Calculated properties

When monoclinic Br4 Cu1 Mn1 (P2/c) is calculated with r2SCAN+U+rVV10, the density is 4.96 g/cm³ and the energy above competing phases is 77 meV/atom.
We ran r2SCAN on orthorhombic Pb1 Po1 S3 (Pnma) and found that its density is 6.37 g/cm³, its energy above competing phases is 11 meV/atom and its cohesive energy is 3.03 eV/atom.
We ran r2SCAN on rhombohedral Cl3 Cs2 I3 Th1 (R3m) and found that its density is 4.10 g/cm³, its energy above competing phases is 18 meV/atom and its cohesive energy is 3.72 eV/atom.
We ran r2SCAN+rVV10 on tetragonal K1 Li1 Se2 Zn1 (I$\bar{4}$m2) and found that its density is 3.95 g/cm³, its energy above competing phases is -32 meV/atom and its cohesive energy is 3.17 eV/atom.
We ran r2SCAN on tetragonal Ge2 Mn1 N1 O6 Sr2 (P$\bar{4}$2$_1$m) and found that its density is 4.44 g/cm³, its energy above competing phases is 64 meV/atom and its cohesive energy is 5.17 eV/atom.
When cubic magnesium fluosilicate (Fm$\bar{3}$m) is calculated with PBE, the density is 2.70 g/cm³, the energy above competing phases is -15 meV/atom and the cohesive energy is 4.93 eV/atom.
We ran PBE on tetragonal Ga1 Sb2 Zr5 (I4/mcm) and found that its density is 7.44 g/cm³, its cohesive energy is 5.59 eV/atom and its states at Fermi level is 0.57 per eV per atom.
We ran r2SCAN+rVV10 on tetragonal Br2 Co3 S2 (P$\bar{4}$m2) and found that its density is 4.40 g/cm³, its energy above competing phases is 24 meV/atom and its cohesive energy is 3.97 eV/atom.
When rhombohedral lutetium oxide chloride (R$\bar{3}$m) is calculated with rev-vdW-DF2, the density is 6.80 g/cm³.
We ran r2SCAN+rVV10 on monoclinic dipotassium tetraiodozincate (P2$_1$/m) and found that its density is 3.87 g/cm³, its energy above competing phases is -10 meV/atom and its cohesive energy is 2.60 eV/atom.
When trigonal Cs1 Sn2 Te6 Tl1 (P3$_1$) is calculated with r2SCAN, the density is 5.34 g/cm³, the energy above competing phases is 21 meV/atom and the cohesive energy is 2.70 eV/atom.
When hexagonal Mg1 Mn1 Te3 V1 (P$\bar{6}$m2) is calculated with r2SCAN+rVV10, the density is 5.84 g/cm³, the energy above competing phases is 20 meV/atom and the cohesive energy is 3.67 eV/atom.
We ran r2SCAN+U on triclinic Mn1 O6 Ti3 (P1) and found that its density is 4.51 g/cm³ and its energy above competing phases is 12 meV/atom.
We ran r2SCAN+rVV10 on monoclinic S6 Sc5 (C2/m) and found that its density is 3.34 g/cm³, its cohesive energy is 5.84 eV/atom and its states at Fermi level is 0.422 per eV per atom.
When orthorhombic MDH (Pmn2$_1$) is calculated with r2SCAN+D3, the density is 2.57 g/cm³ and the energy above competing phases is 54 meV/atom. As measured, Mg(OH)2 (brucite, P-3m1) has a density of 2.4 g/cm³ (synthetic).
We ran r2SCAN on hexagonal K2 O6 Tc1 U1 (P$\bar{6}$m2) and found that its density is 5.51 g/cm³, its energy above competing phases is 101 meV/atom and its cohesive energy is 5.47 eV/atom.
When orthorhombic tungsten diphosphide is calculated with PBE, the density is 9.13 g/cm³, the energy above competing phases is -54 meV/atom, the cohesive energy is 5.52 eV/atom and the states at Fermi level is 0.19 per eV per atom. When it is measured, the density is 9.17 g/cm³ (MoP2 type).
When rhombohedral Li2 Pb1 Pt1 (R3m) is calculated with r2SCAN, the density is 10.49 g/cm³, the energy above competing phases is 71 meV/atom, the cohesive energy is 3.36 eV/atom and the states at Fermi level is 0.27 per eV per atom.
We ran r2SCAN on tetragonal Be1 Co4 Mn2 Zn1 (P4/mmm) and found that its density is 7.97 g/cm³, its cohesive energy is 3.83 eV/atom and its states at Fermi level is 0.93 per eV per atom.
When tetragonal perchlorate of potash (I4$_1$/a) is calculated with r2SCAN, the density is 2.57 g/cm³, the energy above competing phases is 45 meV/atom and the cohesive energy is 2.97 eV/atom. Experimentally, KClO4 (Pnma) has a density of 2520 kg/m³ (298 K).
When monoclinic Bi1 I1 Mn1 Se2 (C2/m) is calculated with r2SCAN+rVV10, the density is 6.66 g/cm³, the energy above competing phases is 4 meV/atom and the cohesive energy is 3.24 eV/atom.
We ran r2SCAN on Tl2Sn2S5 (R3) and found that its density is 4.92 g/cm³, its energy above competing phases is 57 meV/atom and its cohesive energy is 3.27 eV/atom. Measurements on Tl2Sn2S5 (monoclinic, C2/c) find a density of 5.73 g/cm³ (calculated from lattice parameters, X-ray).
When orthorhombic Ni1 O3 Tc1 (Pnna) is calculated with r2SCAN+U, the density is 6.27 g/cm³ and the energy above competing phases is 67 meV/atom.
We ran r2SCAN on Ca2PaSi6 (R3m) and found that its density is 4.14 g/cm³, its energy above competing phases is 97 meV/atom, its cohesive energy is 4.65 eV/atom and its states at Fermi level is 0.43 per eV per atom.